DFT results

Crystal & Symmetry & System & Method & Remark & Ionization potential [eV] & lab value \\
\hline
monoclinic Rb2HOCl & P2_1/m, no. 11 & (010)-oriented surface, film thickness 8.8 Å & HSE06 & - & 5.9 & - \\
orthorhombic InPbClI2 & Cmcm, no. 63 & two-dimensional structure, number of layers: 1 & N12-SX & - & 5.8 & - \\
trigonal TlCoBiCl6 & P312, no. 149 & (11-20)-oriented surface, film thickness 13.4 Å & PBEsol & - & 5.5 & - \\
half-Heusler ZrPdGe & - & (110)-oriented surface, film thickness 4.3 Å & LDA & - & 4.3 & - \\
monoclinic ordered HfS1.2Se0.8 & C2/m, no. 12 & two-dimensional structure, number of layers: 1 & rVV10 & - & 6.0 & - \\
hexagonal Mg3N2 & P6_3/mmc, no. 194 & (10-10)-oriented surface, film thickness 12.0 Å & TASK & - & 2.8 & - \\
monoclinic PbCd2Se3 & C2/c, no. 15 & (010)-oriented surface, film thickness 6.2 Å & HSE06 & - & 4.9 & - \\
monoclinic MgGa2GeO6 & C2/c, no. 15 & (110)-oriented surface, film thickness 12.9 Å & PBEsol & - & 7.4 & - \\
orthorhombic BaZnOS & Pca2_1, no. 29 & (100)-oriented surface, film thickness 15.6 Å & PBEsol & - & 4.3 & - \\
tetragonal Mo4AlS8 & I-4m2, no. 119 & (001)-oriented surface, film thickness 4.8 Å & HISS & doubtful: this k-mesh is coarse for a metal & 5.7 & - \\
hexagonal MoTe2 & P-6m2, no. 187 & two-dimensional structure, 2 monolayers & rVV10 & - & 4.9 & MoTe2 (P63/mmc): ionisation energy = 4.9 eV ((0001) face, photoemission) \\
wurtzite CdSe & - & (10-10)-oriented surface, film thickness 14.9 Å & HSE06@PBE & - & 6.2 & CdSe (wurtzite, P63mc): ionisation energy = 6.62 eV (photothreshold) \\
trigonal Pb2CdSeTe2 & P3m1, no. 156 & (11-20)-oriented surface, film thickness 10.9 Å & PBEsol & - & 4.8 & - \\
Ca2SnO4 & Pbam & (100) surface, 8.6 Å film & r2SCAN+rVV10 & - & 5.8 & - \\
rhombohedral RbAmO2F2 & R-3m, no. 166 & (11-20)-oriented surface, film thickness 6.3 Å & PBEsol & - & 3.7 & - \\
pyrite-type FeTe2 & Pa-3 & (001) surface, 12.4 Å film & r2SCAN+rVV10 & - & 5.0 & - \\
PbGe2F6 & C2/m & (010) surface, 10.4 Å film & PBEsol & - & 6.0 & - \\
monoclinic TlAsSe3 & P2_1, no. 4 & (100)-oriented surface, film thickness 19.1 Å & BEEF-vdW & - & 4.9 & - \\
tetragonal CsKS & P4/nmm, no. 129 & (100)-oriented surface, film thickness 12.6 Å & HSE06 & - & 3.5 & - \\
orthorhombic LaSeCl & Pnma, no. 62 & (100)-oriented surface, film thickness 15.0 Å & HSE06 & - & 6.3 & - \\
Hf2S3Te & Pm & sheet, 1 layer & r2SCAN+D3(BJ) & - & 5.2 & - \\
orthorhombic PtGeTe & Pca2_1, no. 29 & (010)-oriented surface, film thickness 12.6 Å & r2SCAN & - & 5.1 & - \\
orthorhombic MgCd2Hg2Te5 & Imm2, no. 44 & (100)-oriented surface, film thickness 9.2 Å & HSE06 & - & 5.7 & - \\
tetragonal ordered In0.8Al0.2P & I-4m2, no. 119 & (100)-oriented surface, film thickness 8.2 Å & HSEsol & - & 5.7 & - \\